First-principles data

H_i in a-In-Ga-Zn-O (In:Ga:Zn = 3:1:1), sample #6, 168 atoms / HSE06 + transition-state theory with r²SCAN prefactors (remark: a learned potential made the glass; the activation energy is too high, to judge by measurements) / activation energy of the defect's diffusivity (charge +1, 100 to 400 °C): 1.41 eV / log10 of the diffusivity's Arrhenius prefactor in cm²/s (charge +1, 100 to 400 °C): -1.9
aqueous [VF3(H2O)3], octahedral, triplet / ωB97M-V/SMD//B3LYP-D4 with no outer waters / intrinsic atomic orbital charge on V: 1.53 e / mean intrinsic atomic orbital charge per F ligand: -0.66 e / mean intrinsic atomic orbital charge per water ligand: 0.15 e / intrinsic atomic orbital charge on the most positive H: 0.436 e / spin population on V: 1.93
low-density amorphous InGaZnO₄ (5.53 g/cm³), Zn atom (bonded to 4 O; 3.55 Å from the defect) at an O vacancy (charge +2; the missing O was bonded to 1 In and 2 Ga; nearest metals In at 2.3 Å, Ga at 2.5 Å, Zn at 2.9 Å, Ga at 3.1 Å and Ga at 3.5 Å) / DFT (r2SCAN) (remark: such values missed their lab check; a learned potential made the glass) / quadrupole coupling C_Q of ⁶⁷Zn: -12.0 MHz / field-gradient asymmetry η: 0.71
zinc-blende GaP (F-43m), O on P's site, charge 0, spin 1/2, about C3v symmetry, nucleus: P with 4 Ga at 2.36 to 2.38 Å, 8.03 Å from the atom with the most spin, mean of 6 alike / DD-PBE0 on HSE06 geometries (remark: the isotropic part lacks core polarization) / isotropic ³¹P hyperfine coupling a: 9.00 MHz / axial ³¹P hyperfine coupling b (A∥ = a + 2b): 0.87 MHz
hydroxylated m-ZrO₂(-111) slab with 4.5 bridge-bonded OH per nm² of surface, O atom (in C3H5O2; bonded to C, and to Zr of the surface) of reacted EtCOOH (split into C3H5O2 (on Zr) and H (on O)), surface concentration Γ = 0.75 nm⁻² / PBEsol ΔSCF on r²SCAN+rVV10 geometries (remark: its lab check passed, but had no case like this; other products may be lower) / core-level O 1s binding energy (from the vacuum level of the adsorbate-free surface, calibrated to one measured line): 536.23 eV / core-level O 1s binding-energy shift (relative to the substrate's own line): 1.41 eV
aqueous cleavage of the Si-O bond of SiF2-O in the ring SiF2O(SiH2O)3 (a cluster model of SiO2) by HF2⁻, plus 3 explicit H2O, etchant conc. 1 M, proceeding associatively / r²SCAN-D4/SMD//B3LYP-D4 (remark: this method missed its lab check) / Gibbs energy of the reactant complex relative to the separated reactants (25 °C): 11.9 kJ/mol / Gibbs energy of the first transition state relative to the separated reactants (Si-F forms, 25 °C): 18.9 kJ/mol / Gibbs energy of the first intermediate relative to the separated reactants (adduct, 25 °C): -10.4 kJ/mol / Gibbs energy of the second transition state relative to the separated reactants (Si-F forms and 2 H transfers, 25 °C): 10.7 kJ/mol / Gibbs energy of the second intermediate relative to the separated reactants (adduct, 25 °C): -15.4 kJ/mol / Gibbs energy of the third intermediate relative to the separated reactants (adduct, 25 °C): -15.7 kJ/mol
BI3 adsorbed on Mo(321) / optB88-vdW//rev-vdW-DF2 (remark: the same calculation in rev-vdW-DF2 missed its lab check on binding energies; an adsorbate has partly split; some starts fell apart, so it may be short-lived) / harmonic free energy of adsorption at 10 Pa (200 °C): -1.08 eV / harmonic free energy of adsorption at 10 Pa (300 °C): -0.84 eV / harmonic free energy of adsorption at 10 Pa (400 °C): -0.60 eV
perovskite SrHfO3, (111) film at 0% biaxial strain, space group Pnma, pseudocubic axes a ≤ b ≤ c, single domain at 0 K and fixed strain / DFT-PBEsol (remark: not checked against measurements) / permittivity between fields of ±1 MV/cm (normal to the film): 31.4 / polarization induced by 1 MV/cm (normal to the film): 2.70 μC/cm² / energy density stored at 1 MV/cm (normal to the film): 1.35 J/cm³
tetragonal HfO₂ (P42/nmc) with Si on 6.25% of cation sites in a layer-by-layer filling of adjacent cation planes normal to the polar phase's b axis, no external stress, supercell composition Hf₃₀Si₂O₆₄ / DFT (LDA) (remark: not checked against measurements) / shortest edge of the pseudocubic cell: 4.993 Å / middle edge of the pseudocubic cell: 5.000 Å / longest edge of the pseudocubic cell: 5.054 Å
tetragonal (P42/nmc) ZrO2 with La on 12.5% of the cation sites and compensating vacancies on 3.12% of the O sites, clamped to the polar phase's (001) plane at -2% biaxial strain, in its own lowest orientation, one quasi-random Zr28La4O62 cell / DFT-PBEsol (remark: the same calculation in r2SCAN+rVV10 missed its lab check; the tetragonal cell is distorted, and is tetragonal only on average) / mean static permittivity (at fixed strain): 37.7 / static permittivity normal to the film (at fixed strain, with its fourfold axis along the film's normal): 25.6 / lowest principal static permittivity (at fixed strain): 24.9 / middle principal static permittivity (at fixed strain): 36.4 / highest principal static permittivity (at fixed strain): 51.7
nickel monosilicide (Pnma), magnesium impurity atoms dissolved, Δμi ≤ 0 and vacancy E_f ≥ 0 as the only bounds on the rich limits, no limits from other compounds / DFT (r2SCAN) (remark: this method missed its lab check; this route is in doubt) / equilibrium activation energy of diffusion by Si vacancies, from its most stable site (Ni-rich): 2.16 eV / equilibrium activation energy of diffusion by Si vacancies, from its most stable site (Si-rich): 3.11 eV
amorphous In-Ga-Zn-O (In:Ga:Zn = 1:4:1), Ga atom (neighbours O at 1.83, 1.88, 1.89 and 1.96 Å; nearest metal Ga at 2.94 Å; 1.82 Å from the defect) at an O vacancy (charge +1; the missing O was bonded to 1 In and 2 Ga; nearest metals Ga at 1.8 Å, Ga at 1.9 Å, In at 2.2 Å, Ga at 3.0 Å and Ga at 3.2 Å) / HSE06 on r²SCAN geometries (remark: not checked against measurements; a learned potential made the glass; this method's Ga and In couplings were 30 to 70% too small in two measured radicals; the isotropic part lacks core polarization; this form is never the stable one in HSE06) / isotropic ⁶⁹Ga hyperfine coupling: 316 MHz / principal ⁶⁹Ga hyperfine value (smallest in size): 296 MHz / principal ⁶⁹Ga hyperfine value (middle in size): 298 MHz / principal ⁶⁹Ga hyperfine value (largest in size): 354 MHz
interstitial H atom in the vicinity of the a-HfO₂/a-SiO₂ interface, host a-SiO₂, depth from interface 2: 2.3 Å, bonded neighbors: 1 O at q = +1, 1 Si at q = -1, Fermi level: VBM of a-HfO₂, reservoir: H₂ molecules / HISS (remark: one site in one model; its depth differs with its charge; not checked against measurements) / formation energy (charge +1): -4.12 eV
third intermediate in the aqueous cleavage of the Si-O bond of Si(OSiH3)3-OH (a cluster model of SiO2) by HF with H3PO4, 3 further explicit waters, etchant at 1 mol/L, its parts already together, associative path; at this point: adduct / B3LYP-D4/C-PCM / Si-O distance (bond to the leaving group): 1.993 Å / Si-F distance (new bond): 1.688 Å / angle between the new bond and the bond to the leaving group: 177 degrees
decomposition CH₃CH* → CH₃C* + H* over Si-terminated PtSi(011), indexed with b < a < c / optB88-vdW//rev-vdW-DF2 (remark: the same calculation in rev-vdW-DF2 missed its lab check) / activation barrier from the adsorbed reactant: 1.61 eV
gaseous GaH2(NiPr2), name: (diisopropylamido)dihydridogallium / r²SCAN-D4//ωB97X-D3(BJ) (remark: this method's mean absolute error is over its lab check's limit) / vertical ionization energy: 7.74 eV